Computed values

H3O⁺-assisted hydrolysis of SiF3–OSiH3 (a cluster mimicking SiO2) at the Si–O bond in water, 6 further explicit waters, etchant at 1 mol/L, associative path | ωB97M-V/SMD//B3LYP-D4 (remark: this method missed its lab check; rough, as its top isn't a saddle; probably too high, as the hydronium must stay beside the bond) | gas-phase electronic energy component of the Gibbs free energy of activation at 25 °C 11.6 kJ mol⁻¹ | continuum solvation contribution to the Gibbs energy of activation at 25 °C -27.1 kJ mol⁻¹ | zero-point vibrational energy (ZPVE) contribution to the Gibbs energy of activation at 25 °C 3.7 kJ mol⁻¹ | thermal enthalpy correction to ΔG‡ (excluding ZPE) at 25 °C -0.5 kJ mol⁻¹ | ΔG‡ − ΔH‡ at 25 °C (entropic term, −TΔS‡) 54.9 kJ mol⁻¹
HF attack on a Si(OH)3-OSi(OH)3 cluster representing SiO2 with Si–O bond rupture in aqueous medium, 2 further explicit waters, etchant at 1 mol/L, associative path | ωB97M-V/SMD//B3LYP-D4 (remark: this method missed its lab check) | gas-phase electronic energy component of the Gibbs free energy of activation at 25 °C -46.5 kJ mol⁻¹ | continuum solvation contribution to the Gibbs energy of activation at 25 °C 35.9 kJ mol⁻¹ | zero-point vibrational energy (ZPVE) contribution to the Gibbs energy of activation at 25 °C 11.6 kJ mol⁻¹ | thermal enthalpy correction to ΔG‡ (excluding ZPE) at 25 °C -5.1 kJ mol⁻¹ | ΔG‡ − ΔH‡ at 25 °C (entropic term, −TΔS‡) 61.2 kJ mol⁻¹
aqueous Si-O hydrolysis of low-k OSG (cluster model Si(CH3)(OH)2-OSiH3), 1 further explicit water, in pure water, direct path with no adduct | ωB97M-V/SMD//B3LYP-D4 (remark: this method missed its lab check) | gas-phase electronic energy component of the Gibbs free energy of activation at 25 °C 73.7 kJ mol⁻¹ | continuum solvation contribution to the Gibbs energy of activation at 25 °C 4.6 kJ mol⁻¹ | zero-point vibrational energy (ZPVE) contribution to the Gibbs energy of activation at 25 °C 6.3 kJ mol⁻¹ | thermal enthalpy correction to ΔG‡ (excluding ZPE) at 25 °C -7.4 kJ mol⁻¹ | ΔG‡ − ΔH‡ at 25 °C (entropic term, −TΔS‡) 51.3 kJ mol⁻¹
H3PO4 attack on a Zn(OH)(H2O)2-SeH cluster representing ZnSe with Zn–Se bond rupture in aqueous medium, 3 further explicit waters, etchant at 1 mol/L, a path on which the metal first binds the new group | ωB97M-V/SMD//B3LYP-D4 (remark: this method missed its lab check; the metal has fewer neighbors than in many solids, so may react far more easily than its film; the metal may hold too few waters; ωB97M-V's barriers on metals are below measured ones) | gas-phase electronic energy component of the Gibbs free energy of activation at 25 °C 67.6 kJ mol⁻¹ | continuum solvation contribution to the Gibbs energy of activation at 25 °C -15.9 kJ mol⁻¹ | zero-point vibrational energy (ZPVE) contribution to the Gibbs energy of activation at 25 °C -4.2 kJ mol⁻¹ | thermal enthalpy correction to ΔG‡ (excluding ZPE) at 25 °C 0.5 kJ mol⁻¹ | ΔG‡ − ΔH‡ at 25 °C (entropic term, −TΔS‡) -0.9 kJ mol⁻¹
the aqueous cleavage of the Si-Si bond of Si(OH)-Si at a corner of a ten-atom cage cut from silicon and capped with H, as on a (111) face (a cluster model of silicon) by acid hydrolysis with H3O⁺, 3 further explicit waters, etchant at 1 mol/L, direct path with no adduct | ωB97M-V/SMD//B3LYP-D4 (remark: this method missed its lab check; probably too high, as the hydronium must stay beside the bond) | gas-phase electronic energy component of the Gibbs free energy of activation at 25 °C 231.5 kJ mol⁻¹ | continuum solvation contribution to the Gibbs energy of activation at 25 °C -145.6 kJ mol⁻¹ | zero-point vibrational energy (ZPVE) contribution to the Gibbs energy of activation at 25 °C 6.9 kJ mol⁻¹ | thermal enthalpy correction to ΔG‡ (excluding ZPE) at 25 °C -6.5 kJ mol⁻¹ | ΔG‡ − ΔH‡ at 25 °C (entropic term, −TΔS‡) 68.0 kJ mol⁻¹
Si(NH2)F2-NHSiH3 + N(CH3)4⁺/OH⁻ reaction in water (Si–N cleavage, silicon nitride cluster model), 3 further explicit waters, etchant at 1 mol/L, its parts already together, associative path | ωB97M-V/SMD//B3LYP-D4 (remark: this method missed its lab check; ωB97M-V's Si-N barriers are far below those from measured etch rates) | gas-phase electronic energy component of the Gibbs free energy of activation at 25 °C 167.0 kJ mol⁻¹ | continuum solvation contribution to the Gibbs energy of activation at 25 °C -100.5 kJ mol⁻¹ | zero-point vibrational energy (ZPVE) contribution to the Gibbs energy of activation at 25 °C -9.0 kJ mol⁻¹ | thermal enthalpy correction to ΔG‡ (excluding ZPE) at 25 °C -3.3 kJ mol⁻¹ | ΔG‡ − ΔH‡ at 25 °C (entropic term, −TΔS‡) 6.8 kJ mol⁻¹
H3PO4-mediated Ge–O cleavage of Ge(OH)3-OSiH3 in water (cluster model for the oxide of SiGe), 2 further explicit waters, etchant at 1 mol/L, associative path | ωB97M-V/SMD//B3LYP-D4 (remark: this method missed its lab check) | gas-phase electronic energy component of the Gibbs free energy of activation at 25 °C -120.8 kJ mol⁻¹ | continuum solvation contribution to the Gibbs energy of activation at 25 °C 91.0 kJ mol⁻¹ | zero-point vibrational energy (ZPVE) contribution to the Gibbs energy of activation at 25 °C 9.7 kJ mol⁻¹ | thermal enthalpy correction to ΔG‡ (excluding ZPE) at 25 °C -3.3 kJ mol⁻¹ | ΔG‡ − ΔH‡ at 25 °C (entropic term, −TΔS‡) 63.1 kJ mol⁻¹
Si-Si scission by HF2⁻(aq) (Si model cluster: Si(SiH3)F2-SiH3), 6 further explicit waters, etchant at 1 mol/L, associative path | ωB97M-V/SMD//B3LYP-D4 (remark: this method missed its lab check; rough, as its top isn't a saddle; B3LYP-D4 and ωB97M-V disagree, so the saddle may be misplaced) | gas-phase electronic energy component of the Gibbs free energy of activation at 25 °C 50.6 kJ mol⁻¹ | continuum solvation contribution to the Gibbs energy of activation at 25 °C -65.5 kJ mol⁻¹ | zero-point vibrational energy (ZPVE) contribution to the Gibbs energy of activation at 25 °C 3.0 kJ mol⁻¹ | thermal enthalpy correction to ΔG‡ (excluding ZPE) at 25 °C 1.7 kJ mol⁻¹ | ΔG‡ − ΔH‡ at 25 °C (entropic term, −TΔS‡) 51.5 kJ mol⁻¹
Si-H cleavage reaction between the F⁻ anion and silicon in aqueous media (cluster model: SiH(SiH3)F-H), 3 further explicit waters, etchant at 1 mol/L, associative path | ωB97M-V/SMD//B3LYP-D4 (remark: this method missed its lab check) | gas-phase electronic energy component of the Gibbs free energy of activation at 25 °C 103.7 kJ mol⁻¹ | continuum solvation contribution to the Gibbs energy of activation at 25 °C 5.0 kJ mol⁻¹ | zero-point vibrational energy (ZPVE) contribution to the Gibbs energy of activation at 25 °C -14.8 kJ mol⁻¹ | thermal enthalpy correction to ΔG‡ (excluding ZPE) at 25 °C -1.0 kJ mol⁻¹ | ΔG‡ − ΔH‡ at 25 °C (entropic term, −TΔS‡) -1.1 kJ mol⁻¹
aqueous reaction of HCl with Sn(OH)3-NHSn(OH)3 (a model cluster for the oxidised surface of tin nitride) that breaks the Sn–N bond, 3 further explicit waters, etchant at 1 mol/L, its parts already together, a path on which the metal first binds the new group | ωB97M-V/SMD//B3LYP-D4 (remark: this method missed its lab check; the metal has fewer neighbors than in many solids, so may react far more easily than its film; the metal may hold too few waters; ωB97M-V's barriers on metals are below measured ones; forms with a further bridge, which can be much lower, were left out) | gas-phase electronic energy component of the Gibbs free energy of activation at 25 °C 46.7 kJ mol⁻¹ | continuum solvation contribution to the Gibbs energy of activation at 25 °C 15.9 kJ mol⁻¹ | zero-point vibrational energy (ZPVE) contribution to the Gibbs energy of activation at 25 °C 4.0 kJ mol⁻¹ | thermal enthalpy correction to ΔG‡ (excluding ZPE) at 25 °C -3.8 kJ mol⁻¹ | ΔG‡ − ΔH‡ at 25 °C (entropic term, −TΔS‡) 8.1 kJ mol⁻¹
aqueous wet-etch step in which water, with help from NH3, breaks the Si-O bond of the low-k OSG model Si(CH3)(OH)2-OSi(OH)3, 3 further explicit waters, etchant at 1 mol/L, associative path | ωB97M-V/SMD//B3LYP-D4 (remark: this method missed its lab check) | gas-phase electronic energy component of the Gibbs free energy of activation at 25 °C 31.6 kJ mol⁻¹ | continuum solvation contribution to the Gibbs energy of activation at 25 °C -44.0 kJ mol⁻¹ | zero-point vibrational energy (ZPVE) contribution to the Gibbs energy of activation at 25 °C 19.8 kJ mol⁻¹ | thermal enthalpy correction to ΔG‡ (excluding ZPE) at 25 °C -6.5 kJ mol⁻¹ | ΔG‡ − ΔH‡ at 25 °C (entropic term, −TΔS‡) 70.9 kJ mol⁻¹
aqueous Si-O bond scission in Si(CH3)2(OH)-OSi(OH)3 (low-k OSG cluster model) by 2 HF, 3 further explicit waters, etchant at 1 mol/L, its parts already together, associative path | ωB97M-V/SMD//B3LYP-D4 (remark: this method missed its lab check) | gas-phase electronic energy component of the Gibbs free energy of activation at 25 °C 28.6 kJ mol⁻¹ | continuum solvation contribution to the Gibbs energy of activation at 25 °C -27.9 kJ mol⁻¹ | zero-point vibrational energy (ZPVE) contribution to the Gibbs energy of activation at 25 °C 11.5 kJ mol⁻¹ | thermal enthalpy correction to ΔG‡ (excluding ZPE) at 25 °C -0.5 kJ mol⁻¹ | ΔG‡ − ΔH‡ at 25 °C (entropic term, −TΔS‡) 54.9 kJ mol⁻¹
hydrolysis of the Ta–O bond in the Ta2O5 cluster model TaO(OH)2-OTaO(OH)2 by H2O in aqueous solution, 4 further explicit waters, in pure water, hydrolysis | ωB97M-V/SMD//B3LYP-D4 (remark: this method missed its lab check; the metal has fewer neighbors than in many solids, so may react far more easily than its film; the metal may hold too few waters; ωB97M-V's barriers on metals are below measured ones; forms with a further bridge, which can be much lower, were left out) | gas-phase electronic energy component of the Gibbs free energy of activation at 25 °C 102.7 kJ mol⁻¹ | continuum solvation contribution to the Gibbs energy of activation at 25 °C -40.4 kJ mol⁻¹ | zero-point vibrational energy (ZPVE) contribution to the Gibbs energy of activation at 25 °C 1.8 kJ mol⁻¹ | thermal enthalpy correction to ΔG‡ (excluding ZPE) at 25 °C -3.0 kJ mol⁻¹ | ΔG‡ − ΔH‡ at 25 °C (entropic term, −TΔS‡) 4.7 kJ mol⁻¹
hydrolysis of the Al–N bond in the AlN cluster model AlF2(H2O)-NHAl(OH)2(H2O) by H2O in aqueous solution, 3 further explicit waters, in pure water, hydrolysis | ωB97M-V/SMD//B3LYP-D4 (remark: this method missed its lab check; the metal has fewer neighbors than in many solids, so may react far more easily than its film; the metal may hold too few waters; ωB97M-V's barriers on metals are below measured ones; forms with a further bridge, which can be much lower, were left out) | gas-phase electronic energy component of the Gibbs free energy of activation at 25 °C 65.5 kJ mol⁻¹ | continuum solvation contribution to the Gibbs energy of activation at 25 °C 10.5 kJ mol⁻¹ | zero-point vibrational energy (ZPVE) contribution to the Gibbs energy of activation at 25 °C -12.0 kJ mol⁻¹ | thermal enthalpy correction to ΔG‡ (excluding ZPE) at 25 °C -0.2 kJ mol⁻¹ | ΔG‡ − ΔH‡ at 25 °C (entropic term, −TΔS‡) -1.8 kJ mol⁻¹
Si–Si bond oxidation by H2O2 in the presence of HCl in water (SiHF2-SiH3 cluster model of Si), 3 further explicit waters, etchant at 1 mol/L, its parts already together, multistep oxidation | ωB97M-V/SMD//B3LYP-D4 (remark: this method missed its lab check) | gas-phase electronic energy component of the Gibbs free energy of activation at 25 °C 72.9 kJ mol⁻¹ | continuum solvation contribution to the Gibbs energy of activation at 25 °C -49.3 kJ mol⁻¹ | zero-point vibrational energy (ZPVE) contribution to the Gibbs energy of activation at 25 °C 1.3 kJ mol⁻¹ | thermal enthalpy correction to ΔG‡ (excluding ZPE) at 25 °C -0.3 kJ mol⁻¹ | ΔG‡ − ΔH‡ at 25 °C (entropic term, −TΔS‡) 52.4 kJ mol⁻¹
H3O⁺-assisted hydrolysis of VO(OH)2–OVO(OH)2 (a cluster mimicking V2O5) at the V–O bond in water, 3 further explicit waters, etchant at 1 mol/L, hydrolysis | ωB97M-V/SMD//B3LYP-D4 (remark: this method missed its lab check; the metal has fewer neighbors than in many solids, so may react far more easily than its film; the metal may hold too few waters; ωB97M-V's barriers on metals are below measured ones; forms with a further bridge, which can be much lower, were left out) | gas-phase electronic energy component of the Gibbs free energy of activation at 25 °C -20.3 kJ mol⁻¹ | continuum solvation contribution to the Gibbs energy of activation at 25 °C 4.4 kJ mol⁻¹ | zero-point vibrational energy (ZPVE) contribution to the Gibbs energy of activation at 25 °C 18.1 kJ mol⁻¹ | thermal enthalpy correction to ΔG‡ (excluding ZPE) at 25 °C -5.7 kJ mol⁻¹
aqueous cleavage of the Si-As bond of SiF3-AsH2 (a cluster model of arsenic-doped silicon) by HF, 3 further explicit waters, etchant at 1 mol/L, associative path | ωB97M-V/SMD//B3LYP-D4 (remark: this method missed its lab check) | gas-phase electronic energy component of the Gibbs free energy of activation at 25 °C 74.3 kJ mol⁻¹ | continuum solvation contribution to the Gibbs energy of activation at 25 °C -88.7 kJ mol⁻¹ | zero-point vibrational energy (ZPVE) contribution to the Gibbs energy of activation at 25 °C 6.6 kJ mol⁻¹ | thermal enthalpy correction to ΔG‡ (excluding ZPE) at 25 °C 0.3 kJ mol⁻¹ | ΔG‡ − ΔH‡ at 25 °C (entropic term, −TΔS‡) 51.5 kJ mol⁻¹
Si-O bond breaking by H2F3⁻(aq) in SiO2 modeled as a Si(OSiH3)(OH)2-OH cluster, 3 further explicit waters, etchant at 1 mol/L, associative path | ωB97M-V/SMD//B3LYP-D4 (remark: this method missed its lab check) | gas-phase electronic energy component of the Gibbs free energy of activation at 25 °C -89.4 kJ mol⁻¹ | continuum solvation contribution to the Gibbs energy of activation at 25 °C 64.2 kJ mol⁻¹ | zero-point vibrational energy (ZPVE) contribution to the Gibbs energy of activation at 25 °C 13.7 kJ mol⁻¹ | thermal enthalpy correction to ΔG‡ (excluding ZPE) at 25 °C -1.1 kJ mol⁻¹ | ΔG‡ − ΔH‡ at 25 °C (entropic term, −TΔS‡) 58.1 kJ mol⁻¹
aqueous cleavage of the Si-H bond of Si(OSiH3)2(SiH3)-H (a cluster model of silicon's native oxide) by acid hydrolysis with H3O⁺, 3 further explicit waters, etchant at 1 mol/L, direct path with no adduct | ωB97M-V/SMD//B3LYP-D4 (remark: this method missed its lab check; probably too high, as the hydronium must stay beside the bond) | gas-phase electronic energy component of the Gibbs free energy of activation at 25 °C 45.2 kJ mol⁻¹ | continuum solvation contribution to the Gibbs energy of activation at 25 °C 19.7 kJ mol⁻¹ | zero-point vibrational energy (ZPVE) contribution to the Gibbs energy of activation at 25 °C -0.7 kJ mol⁻¹ | thermal enthalpy correction to ΔG‡ (excluding ZPE) at 25 °C -2.3 kJ mol⁻¹ | ΔG‡ − ΔH‡ at 25 °C (entropic term, −TΔS‡) 60.8 kJ mol⁻¹
oxidative reaction between the HO2⁻ ion and the Si–H bond of Si(SiH3)3–H (a molecular model of silicon) in aqueous medium, 6 further explicit waters, etchant at 1 mol/L, one-step oxidation | ωB97M-V/SMD//B3LYP-D4 (remark: this method missed its lab check; probably too high, as this functional overestimates saddles with a long O-O bond) | gas-phase electronic energy component of the Gibbs free energy of activation at 25 °C -39.5 kJ mol⁻¹ | continuum solvation contribution to the Gibbs energy of activation at 25 °C 85.3 kJ mol⁻¹ | zero-point vibrational energy (ZPVE) contribution to the Gibbs energy of activation at 25 °C 4.2 kJ mol⁻¹ | thermal enthalpy correction to ΔG‡ (excluding ZPE) at 25 °C 2.1 kJ mol⁻¹ | ΔG‡ − ΔH‡ at 25 °C (entropic term, −TΔS‡) 49.9 kJ mol⁻¹
wet chemical oxidation of the Si-Sn bond in SiGeSn (cluster model SiF3-SnH3) by aqueous H2O2, 3 further explicit waters, etchant at 1 mol/L, multistep oxidation | ωB97M-V/SMD//B3LYP-D4 (remark: this method missed its lab check; a lower path may exist) | gas-phase electronic energy component of the Gibbs free energy of activation at 25 °C 69.8 kJ mol⁻¹ | continuum solvation contribution to the Gibbs energy of activation at 25 °C -65.7 kJ mol⁻¹ | zero-point vibrational energy (ZPVE) contribution to the Gibbs energy of activation at 25 °C 1.6 kJ mol⁻¹ | thermal enthalpy correction to ΔG‡ (excluding ZPE) at 25 °C -4.4 kJ mol⁻¹
HCl attack on a GaCl2(H2O)-NHGa(OH)2(H2O) cluster representing GaN with Ga–N bond rupture in aqueous medium, 3 further explicit waters, etchant at 1 mol/L, its parts already together, a path on which the metal first binds the new group | ωB97M-V/SMD//B3LYP-D4 (remark: this method missed its lab check; the metal has fewer neighbors than in many solids, so may react far more easily than its film; the metal may hold too few waters; ωB97M-V's barriers on metals are below measured ones; forms with a further bridge, which can be much lower, were left out) | gas-phase electronic energy component of the Gibbs free energy of activation at 25 °C 56.7 kJ mol⁻¹ | continuum solvation contribution to the Gibbs energy of activation at 25 °C 7.4 kJ mol⁻¹ | zero-point vibrational energy (ZPVE) contribution to the Gibbs energy of activation at 25 °C -2.7 kJ mol⁻¹ | thermal enthalpy correction to ΔG‡ (excluding ZPE) at 25 °C -3.0 kJ mol⁻¹ | ΔG‡ − ΔH‡ at 25 °C (entropic term, −TΔS‡) 7.6 kJ mol⁻¹
the aqueous cleavage of the Si-Si bond of Si(NH2)3-SiH3 (a cluster model of silicon-rich nitride) by HF2⁻, 3 further explicit waters, etchant at 1 mol/L, associative path | ωB97M-V/SMD//B3LYP-D4 (remark: this method missed its lab check; probably overstates the barrier, as another protonated group would leave first; a lower path may exist) | gas-phase electronic energy component of the Gibbs free energy of activation at 25 °C 67.9 kJ mol⁻¹ | continuum solvation contribution to the Gibbs energy of activation at 25 °C -4.3 kJ mol⁻¹ | zero-point vibrational energy (ZPVE) contribution to the Gibbs energy of activation at 25 °C -3.7 kJ mol⁻¹ | thermal enthalpy correction to ΔG‡ (excluding ZPE) at 25 °C -1.2 kJ mol⁻¹ | ΔG‡ − ΔH‡ at 25 °C (entropic term, −TΔS‡) 3.4 kJ mol⁻¹
cleavage of the Ta–N bond in TaO(OH)2-NHTaO(OH)2 by HO2⁻ in aqueous solution, the O-O bond of the attacking HO2⁻ staying whole, TaO(OH)2-NHTaO(OH)2 modelling oxidized Ta nitride surfaces, 3 further explicit waters, etchant at 1 mol/L, a path on which the metal first binds the new group | ωB97M-V/SMD//B3LYP-D4 (remark: this method missed its lab check; the metal has fewer neighbors than in many solids, so may react far more easily than its film; the metal may hold too few waters; ωB97M-V's barriers on metals are below measured ones; forms with a further bridge, which can be much lower, were left out) | gas-phase electronic energy component of the Gibbs free energy of activation at 25 °C 59.3 kJ mol⁻¹ | continuum solvation contribution to the Gibbs energy of activation at 25 °C 16.3 kJ mol⁻¹ | zero-point vibrational energy (ZPVE) contribution to the Gibbs energy of activation at 25 °C -10.0 kJ mol⁻¹ | thermal enthalpy correction to ΔG‡ (excluding ZPE) at 25 °C 0.6 kJ mol⁻¹ | ΔG‡ − ΔH‡ at 25 °C (entropic term, −TΔS‡) -1.6 kJ mol⁻¹
aqueous hydrolysis of the germanium model compound GeH2(GeH3)-GeH3 at the Ge-Ge bond, 1 further explicit water, in pure water, direct path with no adduct | ωB97M-V/SMD//B3LYP-D4 (remark: this method missed its lab check; a lower path may exist; ωB97M-V's barriers for Ge and SiGe are far above those from measured etch rates) | gas-phase electronic energy component of the Gibbs free energy of activation at 25 °C 175.4 kJ mol⁻¹ | continuum solvation contribution to the Gibbs energy of activation at 25 °C -19.4 kJ mol⁻¹ | zero-point vibrational energy (ZPVE) contribution to the Gibbs energy of activation at 25 °C 1.2 kJ mol⁻¹ | thermal enthalpy correction to ΔG‡ (excluding ZPE) at 25 °C -0.2 kJ mol⁻¹ | ΔG‡ − ΔH‡ at 25 °C (entropic term, −TΔS‡) 34.4 kJ mol⁻¹
aqueous cleavage of the Si-N bond of Si(NH2)2F-N(SiH3)2 (a cluster model of silicon nitride) by the HO2⁻ anion with its O-O bond intact, 3 further explicit waters, etchant at 1 mol/L, associative path | ωB97M-V/SMD//B3LYP-D4 (remark: this method missed its lab check; probably overstates the barrier, as another protonated group would leave first; ωB97M-V's Si-N barriers are far below those from measured etch rates) | gas-phase electronic energy component of the Gibbs free energy of activation at 25 °C 99.4 kJ mol⁻¹ | continuum solvation contribution to the Gibbs energy of activation at 25 °C -15.5 kJ mol⁻¹ | zero-point vibrational energy (ZPVE) contribution to the Gibbs energy of activation at 25 °C -8.0 kJ mol⁻¹ | thermal enthalpy correction to ΔG‡ (excluding ZPE) at 25 °C -1.1 kJ mol⁻¹ | ΔG‡ − ΔH‡ at 25 °C (entropic term, −TΔS‡) 1.6 kJ mol⁻¹
aqueous cleavage of the Si-P bond of Si(OH)3-PH2 (a cluster model of phosphorus-doped silicon) by HF, 3 further explicit waters, etchant at 1 mol/L, associative path | ωB97M-V/SMD//B3LYP-D4 (remark: this method missed its lab check) | gas-phase electronic energy component of the Gibbs free energy of activation at 25 °C -5.1 kJ mol⁻¹ | continuum solvation contribution to the Gibbs energy of activation at 25 °C 1.2 kJ mol⁻¹ | zero-point vibrational energy (ZPVE) contribution to the Gibbs energy of activation at 25 °C 10.8 kJ mol⁻¹ | thermal enthalpy correction to ΔG‡ (excluding ZPE) at 25 °C -3.2 kJ mol⁻¹ | ΔG‡ − ΔH‡ at 25 °C (entropic term, −TΔS‡) 57.0 kJ mol⁻¹
acid hydrolysis of the Si–O bond in the low-k organosilicate cluster model Si(CH3)(OH)2-OSiH3 by aqueous H3O⁺, no further explicit waters, etchant at 1 mol/L, associative path | ωB97M-V/SMD//B3LYP-D4 (remark: this method missed its lab check; with so few waters the barrier may be far off) | gas-phase electronic energy component of the Gibbs free energy of activation at 25 °C 15.3 kJ mol⁻¹ | continuum solvation contribution to the Gibbs energy of activation at 25 °C 54.5 kJ mol⁻¹ | zero-point vibrational energy (ZPVE) contribution to the Gibbs energy of activation at 25 °C -2.1 kJ mol⁻¹ | thermal enthalpy correction to ΔG‡ (excluding ZPE) at 25 °C 0.4 kJ mol⁻¹ | ΔG‡ − ΔH‡ at 25 °C (entropic term, −TΔS‡) 1.5 kJ mol⁻¹
the aqueous cleavage of the Si-N bond of Si(NH2)3-NH2 (a cluster model of silicon nitride) by water (helped by HF), 3 further explicit waters, etchant at 1 mol/L, associative path | ωB97M-V/SMD//B3LYP-D4 (remark: this method missed its lab check; another of the molecules may react from a side branch more easily; ωB97M-V's Si-N barriers are far below those from measured etch rates) | gas-phase electronic energy component of the Gibbs free energy of activation at 25 °C -60.8 kJ mol⁻¹ | continuum solvation contribution to the Gibbs energy of activation at 25 °C 103.3 kJ mol⁻¹ | thermal enthalpy correction to ΔG‡ (excluding ZPE) at 25 °C -1.1 kJ mol⁻¹ | ΔG‡ − ΔH‡ at 25 °C (entropic term, −TΔS‡) 5.3 kJ mol⁻¹
Ge-Si bond oxidation in SiGe (modeled as a Ge(OH)2F-SiH3 cluster) by peracetic acid (PAA) in aqueous solution, 3 further explicit waters, etchant at 1 mol/L, multistep oxidation | ωB97M-V/SMD//B3LYP-D4 (remark: this method missed its lab check; ωB97M-V's barriers for Ge and SiGe are far above those from measured etch rates) | gas-phase electronic energy component of the Gibbs free energy of activation at 25 °C -28.5 kJ mol⁻¹ | continuum solvation contribution to the Gibbs energy of activation at 25 °C 26.5 kJ mol⁻¹ | zero-point vibrational energy (ZPVE) contribution to the Gibbs energy of activation at 25 °C 9.1 kJ mol⁻¹ | thermal enthalpy correction to ΔG‡ (excluding ZPE) at 25 °C -5.5 kJ mol⁻¹
aqueous cleavage of the Sn-O bond of Sn(OH)3-OGa(OH)2(H2O) (a cluster model of an oxide of In, Ga, Zn or Sn, such as IGZO or ITO) by acid hydrolysis with H3O⁺, 3 further explicit waters, etchant at 1 mol/L, hydrolysis | ωB97M-V/SMD//B3LYP-D4 (remark: this method missed its lab check; the metal has fewer neighbors than in many solids, so may react far more easily than its film; the metal may hold too few waters; ωB97M-V's barriers on metals are below measured ones; forms with a further bridge, which can be much lower, were left out) | gas-phase electronic energy component of the Gibbs free energy of activation at 25 °C 33.4 kJ mol⁻¹ | continuum solvation contribution to the Gibbs energy of activation at 25 °C 11.6 kJ mol⁻¹ | zero-point vibrational energy (ZPVE) contribution to the Gibbs energy of activation at 25 °C 2.0 kJ mol⁻¹ | thermal enthalpy correction to ΔG‡ (excluding ZPE) at 25 °C -4.3 kJ mol⁻¹ | ΔG‡ − ΔH‡ at 25 °C (entropic term, −TΔS‡) 8.6 kJ mol⁻¹
aqueous cleavage of the Ga-N bond of [Ga(OH)3-NH2]⁻ (a cluster model of GaN in an alkali) by F⁻, 3 further explicit waters, etchant at 1 mol/L, a path on which the metal first binds the new group | ωB97M-V/SMD//B3LYP-D4 (remark: this method missed its lab check; continuum solvation is poor at so high a charge; the metal has fewer neighbors than in many solids, so may react far more easily than its film; the metal may hold too few waters; ωB97M-V's barriers on metals are below measured ones) | gas-phase electronic energy component of the Gibbs free energy of activation at 25 °C 250.2 kJ mol⁻¹ | continuum solvation contribution to the Gibbs energy of activation at 25 °C -295.3 kJ mol⁻¹ | zero-point vibrational energy (ZPVE) contribution to the Gibbs energy of activation at 25 °C 19.5 kJ mol⁻¹ | thermal enthalpy correction to ΔG‡ (excluding ZPE) at 25 °C -7.4 kJ mol⁻¹ | ΔG‡ − ΔH‡ at 25 °C (entropic term, −TΔS‡) 72.8 kJ mol⁻¹